Calculated properties

harmonic transition-state theory on rev-vdW-DF2 gives the reaction Ir(acac)* + O* → Ir(CH3C(O)CC(CH3)O)* + OH* on Ir(211) (acac: acetylacetonate) (remark: this method missed its lab check on barriers) a log10(k<sub>f</sub>/s⁻¹) at 200 °C, per site at unit coverages of -2.7, a log10(k<sub>f</sub>/s⁻¹) at 300 °C, per site at unit coverages of 0.1, a log10(k<sub>f</sub>/s⁻¹) at 400 °C, per site at unit coverages of 2.1 and a common logarithm of the rate constant of the back reaction in s⁻¹ per site, at 300 °C and unit coverages of -0.7.
ωB97X-D3(BJ) predicts that gaseous PHMe2 (name: dimethylphosphine) has a P–H distance (center to ligand) of 1.417 Å, a P–C distance (center to ligand) of 1.845 Å, a C–P–C angle of 100 deg and an angle subtended at P by C and H of 97 deg.
r2SCAN gives an O atom (bonded to 3 Ga; to 1 In and 2 Ga without the defect; 3.38 Å from the defect) at interstitial H (charge -1; as a hydroxyl; nearest metals Zn at 2.4 Å, In at 2.7 Å, In at 2.8 Å, Ga at 2.8 Å and Ga at 3.0 Å) in amorphous In-Ga-Zn oxide (In:Ga:Zn = 1:3:2) (remark: not checked against measurements; a learned potential made the glass; it may ionize in a larger cell; metals trap two of the electrons, and in HSE06 such forms are almost never as stable as charge +1; without the cell's charged background, about 0.2 eV higher per unit of positive charge; with the core hole its sign may differ) an initial-state O 1s binding energy relative to the average for oxygen in the defect-free film of -0.23 eV and an initial-state O 1s core-level binding energy shift relative to the same atom in the defect-free structure of -0.23 eV.
HSE06-D3(BJ)//r²SCAN+rVV10 predicts that the reaction O-H* + HfCp(NMe2)3 → O-Hf(C5H5)(NMe2)2* + HNMe2 (first ligand exchange) on monoclinic HfO<sub>2</sub>(-111) with hydroxyl coverages of 2.3 OH/nm² (terminal) and 2.3 OH/nm² (bridging) (surface cell area 1.31 nm²) (remark: r2SCAN+rVV10 missed its lab check on barriers; a barrierless path may exist; a higher saddle may lie on the way; a lower path may exist; includes a rearrangement after desorption) has a ΔE‡_overall, largest rise from any state to a subsequent one, desorption step included of 0.04 eV.
r2SCAN gives hexagonal BaTaSe<sub>3</sub> [P6<sub>3</sub>/mmc] (r²SCAN geometry) (remark: without dispersion, so weakly bound layers or chains may lie too far apart) an a-axis ρ₀λ figure of merit in the constant-mean-free-path approximation of 82.0 ×10⁻¹⁶ Ω m², a ρ₀λ product along c (constant mean free path approximation) of 27.8 ×10⁻¹⁶ Ω m² and a ρ×λ figure of merit (constant mean free path, from the isotropic average of the conductivity tensor) of 49.7 ×10⁻¹⁶ Ω m².
scalar-relativistic r²SCAN predicts that an isolated pair of neutral Ne and Mn atoms (lowest electronic state found, relative to the separate atoms) (remark: not checked against measurements) has an energy relative to the separated atoms at R = 2.6 Å of 0.195 eV, an energy relative to the separated atoms at R = 2.8 Å of 0.121 eV, an energy relative to the separated atoms at R = 3 Å of 0.072 eV and an energy relative to the separated atoms at R = 3.25 Å of 0.033 eV.
r²SCAN+rVV10 gives a Hf atom (in C6H18HfN3; bonded to 3 N, and to 2 O of the surface) of the adsorbed product of the step O-H* + Hf(NMe2)4 → O-Hf(NMe2)3* + HNMe2 on AlN(10-10) with 1 ML of OH on Al and 1 ML of H on N (1 ML = one per top-layer atom of that element) (1.08 nm⁻² coverage) (remark: the surface is metastable, as it has a lower form; the product may have lower forms) a length of the shortest hafnium–nitrogen bond of 2.05 Å, a longest Hf–N bond length of 2.08 Å, a shortest Hf(adsorbate)–O(surface) bond length of 1.98 Å, a largest Hf(adsorbate)–O(surface) bond distance of 2.36 Å and a vertical position with respect to the top non-H surface atom prior to adsorption of 1.6 Å.
r²SCAN+rVV10 predicts that Ce-substituted HfO<sub>2</sub> with the tetragonal P42/nmc structure and an Ce cation fraction of 25% (fully relaxed, single Hf<sub>24</sub>Ce<sub>8</sub>O<sub>64</sub> SQS) (remark: not checked against measurements; the tetragonal cell is distorted, and is tetragonal only on average; the cell is held, and may deform if free) has an orientationally averaged ε<sub>∞</sub> of 5.33.
r²SCAN+SOC gives YPtGe [Pnma] (r2SCAN structure, axes b < a < c) an a-axis ρ₀λ figure of merit in the constant-mean-free-path approximation of 24.0 ×10⁻¹⁶ Ω m², a ρ₀λ product along b (constant mean free path approximation) of 12.0 ×10⁻¹⁶ Ω m², a ρ₀λ product along c (constant mean free path approximation) of 27.2 ×10⁻¹⁶ Ω m² and a ρ×λ figure of merit (constant mean free path, from the isotropic average of the conductivity tensor) of 18.6 ×10⁻¹⁶ Ω m².
transition-state theory on r²SCAN+rVV10 gives the reaction B2H6 → B2H5* + H* (in which further bonds part too, opening one of the surface's Si-O bonds) on amorphous SiO<sub>2</sub> after drying, with exposed, strained Si and a free OH coverage of 1.4 per nm² (in-plane cell area 1.45 nm², pressure of the gas 10 Pa) (remark: this method missed its lab check on sticking probabilities; one patch of a glass that a learned potential made; the slab has a lower form) an Arrhenius activation energy E<sub>a</sub> with the adsorbed state as initial state, T = 250 °C of 0.54 eV, a log10(A / s⁻¹) for the reaction from the adsorbed state at 250 °C of 11.1, a base-10 logarithm of the unimolecular rate constant from the adsorbed state in s⁻¹ at 250 °C of 5.9 and a log10(forward TOF / s⁻¹) at 250 °C, without the back reaction of -1.1.
rev-vdW-DF2 gives the reaction RuF* + H* → Ru* + HF* on Ru/Si-terminated CsCl-type RuSi(110) (remark: this method puts whole depositions too far uphill) an energy change of the surface reaction, each species adsorbed on its own of 1.02 eV.
rev-vdW-DF2 gives Ru(10-15) with adsorbed cyclo-C(CHCH<sub>2</sub>)CHCHCHCHCH (remark: this method missed its lab check) a binding energy to the surface (negative if bound) of -3.92 eV and a formation energy with CH<sub>4</sub>(g) and H<sub>2</sub>(g) as reference states of 4.99 eV.
optB88-vdW//rev-vdW-DF2 gives (CH<sub>3</sub>)<sub>3</sub>CN* → CH<sub>3</sub>C(CH<sub>2</sub>)(CH<sub>3</sub>)N* + H* on W(110) (remark: not checked against measurements) an energy change of the surface reaction, each species adsorbed on its own of -0.18 eV.
RPBE//rev-vdW-DF2 gives SiH<sub>2</sub>OH* dissociation to SiH<sub>2</sub>* + OH* on Si-terminated MoSi<sub>2</sub>(112) (tetragonal phase) (remark: not checked against measurements) an energy change of the surface reaction, each species adsorbed on its own of -0.48 eV.
PBE0-D3(BJ)//ωB97X-D3(BJ) predicts that the gas-phase DEA reaction e⁻ + IrBr → Ir + Br⁻ (remark: not checked against measurements) has a thermodynamic threshold energy at 0 K of -0.23 eV.
ωB97M-V//ωB97X-D3(BJ) gives the gas-phase dissociative ionization e⁻ + Hf(NMe2)3(OH) → Hf(NMe2)3⁺ + OH + 2 e⁻ (remark: not checked against measurements) a thermodynamic threshold energy at 0 K of 11.07 eV.
transition-state theory on RPBE with r²SCAN+rVV10's prefactor predicts that the Mo monomer on Cu(111) with a quarter of the first-layer atoms replaced by Ge (remark: not checked against measurements; the added element's arrangement is assumed; only a scale, as the barrier is under 3 kT) has a Γ<sub>hop</sub> per path in the easiest direction at 250 °C of 1.4e+11 s⁻¹ and a Γ<sub>hop</sub> per path in the easiest direction at 400 °C of 2.5e+11 s⁻¹.
PBEsol predicts that chlorine on Ni sites in the NiAl(110) / Si-terminated 3C-SiC(111) coincidence interface (one solute atom per 1.16 nm², with SiC strained 1.4% and -0.6% to fit a 10:14 surface-cell match at 10.9° rotation) (remark: the same calculation in r2SCAN missed its lab check; an idealized interface, with no sites tried inside the SiC) has a Rice-Wang change in work of separation per solute atom, solute on the NiAl fracture surface (negative if embrittling) of -2.12 eV.
r²SCAN+rVV10//rev-vdW-DF2 predicts that the reaction Mo(PhEt)* → Mo* + PhEt* on Mo(110) (PhEt: ethylbenzene) (remark: the same calculation in rev-vdW-DF2 missed its lab check) has an E<sub>a</sub> from the adsorbed reactant of 0.51 eV.
HSE06 at r²SCAN's lattice gives the (F<sub>i</sub>–Au<sub>Si</sub>) defect complex in elemental silicon (charge +1, Cs but nearly C3v symmetry, local vibrational mode: the only one found about its light atoms, mainly a stretch of Si-F) (remark: further local modes may be missing) a harmonic vibrational frequency (64-site supercell, single k-point) of 818 cm⁻¹.
ωB97M(2)//PBE0-D3(BJ) predicts that the gas-phase reaction BCl2(acac) → BCl(acac) + Cl (acac: acetylacetonato) (remark: not checked against measurements) has a DH_298 (bond dissociation enthalpy) of 330.5 kJ/mol.
r2SCAN predicts that a •N=Si2 center near the interface of Si<sub>4</sub>O<sub>5</sub>N<sub>2</sub> on Si(001) (d<sub>int</sub> = 4.5 Å (in a-Si<sub>4</sub>O<sub>5</sub>N<sub>2</sub>, from interface #2)) (remark: one site in one model; shallow levels aren't counted) has a thermodynamically stable charge state across the entire band gap of Si of -1 e.
binary-encounter-Bethe (BEB) theory on Hartree-Fock orbitals with an ωB97M-V threshold gives gaseous GeCl3(O2CH) (name: trichloro(formato)germane) (remark: not checked against measurements) a total electron ionization cross section at 100 eV of 15.2 Å², a total electron ionization cross section at 200 eV of 12.3 Å², a total electron ionization cross section at 500 eV of 7.30 Å² and a total electron ionization cross section at 1000 eV of 4.44 Å².
HSE06+rVV10 on r²SCAN+rVV10 geometries predicts that single Cu atom on free-standing ML h-BN with an N-rich 5-7 tilt grain boundary (N-N bonds, misorientation 21.8°) (remark: not checked against measurements) has a permeation barrier through the sheet from the upper side, relative to the adsorption site where the atom lands of 2.52 eV and a through-layer migration barrier for an atom landing on the lower face, relative to its landing site of 2.36 eV.
PBE0-D3(BJ) gives the gas-phase reaction Al(iPr-amd)(CH3)2 → Al(CH3CH(CH2)NC(CH3)NCH(CH3)CH3)(CH3) + CH4 (iPr-amd: N,N'-diisopropylacetamidinate) a ν<sub>imag</sub> of the transition state (magnitude) of 1359 cm⁻¹, a d(C–H) at the transition state for the bond being cleaved of 1.603 Å, a d(Al–C) at the transition state for the bond being cleaved of 2.222 Å and a C-H separation at the saddle point for the nascent bond of 1.361 Å.
r2SCAN predicts that C on O's site in rutile SnO2 [P42/mnm] (charge +4, atom: C with 3 O at 1.43 to 1.45 Å and 1 Sn at 2.35 Å, part of the defect) (remark: metastable, as the same atoms form a lower defect; a lower, rearranged state exists) has a ground-state partial charge on carbon from Bader analysis of 1.14 e.
RPBE gives TiN(111) with a full layer of O in place of the next N layer, with adsorbed NH<sub>2</sub> (intact molecule, surface coverage 1.08 nm^-2) (remark: not checked against measurements; an idealized termination; a bond of the surface opens) a ΔE<sub>ads</sub> (negative means binding) of -2.74 eV.
ωB97M-V//r²SCAN+rVV10 gives β-phase Si<sub>3</sub>N<sub>4</sub>(0001) with 6.0 OH and 6.0 NH per square nanometre and GeH<sub>4</sub> adsorbed on it (intact molecule, surface coverage 0.67 nm^-2) (remark: not checked against measurements; the surface is metastable, as it has a lower form) a ΔE<sub>ads</sub> (negative means binding) of -0.31 eV.
r²SCAN+rVV10 gives an M-phase (P21/c) Hf<sub>0.5</sub>Zr<sub>0.5</sub>O<sub>2</sub> (-111) film with 3 layers of metal ions and vacuum on both sides (alternating Hf and Zr planes, 4 O per surface per 44 Å² cell replaced by 2 F each) (remark: not checked against measurements) a percent change in the distance between cation planes 1 and 2 with respect to the bulk (counting inward from each surface and averaging the two) of 5.5 %.
LDA predicts that the polar Pca2₁ phase of ZrO<sub>2</sub> with 3.12 cat.% Al and 3.12 cat.% Ta (zero stress, one Zr<sub>30</sub>AlTaO<sub>64</sub> SQS supercell, coherent switching path through the t-phase) (remark: the same calculation in r2SCAN+rVV10 missed its lab check; real films switch at far lower fields) has a theoretical intrinsic coercivity from the steepest slope of the polarization-reversal path, forward of 8.9 MV/cm and an E<sub>c</sub>,int from the path's maximum slope, backward direction of 9.6 MV/cm.
transition-state theory on ωB97M-V//r²SCAN+rVV10 gives the ligand transfer F* + SiCl3(CH3) → Cl* + SiFCl2(CH3), which hands Cl to the added Al atom (originally bonded to 5 F) on α-AlF<sub>3</sub>(01-12) decorated with a single added AlF<sub>3</sub> unit (surface unit cell of 1.92 nm²) (remark: r2SCAN+rVV10 missed its lab check on barriers; a lower path may exist; the barrier may be largely the molecule's release from another site) a base-10 logarithm of the forward rate per unoccupied site in s⁻¹, from the gas at 1 Torr, 150 °C of -10.1, a base-10 logarithm of the forward rate per unoccupied site in s⁻¹, from the gas at 1 Torr, 250 °C of -8.2, a base-10 logarithm of the forward rate per unoccupied site in s⁻¹, from the gas at 1 Torr, 350 °C of -6.8, a log10 k (k in s⁻¹) at 150 °C, starting from the adsorbed state of -6.8, a log10 k (k in s⁻¹) at 250 °C, starting from the adsorbed state of -3.2 and a log10 k (k in s⁻¹) at 350 °C, starting from the adsorbed state of -0.7.
rev-vdW-DF2 predicts that BH<sub>3</sub>* → BH<sub>2</sub>* + H* on Rh(111) precovered with 23.8 B/nm² (1.01 nm² surface supercell) (remark: this method missed its lab check on clean surfaces' barriers; the surface itself rearranges; the layer rearranges into a lower form than its reference; an adsorbed state may be short-lived; the layer has a lower arrangement that the search missed; counts from the reactant's rearranged layer; the top may be too high, as its layer is in a higher form than the reactant's) has an E<sub>a</sub> from the adsorbed reactant of 0.28 eV and an activation barrier for the back reaction starting from separately adsorbed products of 0.26 eV.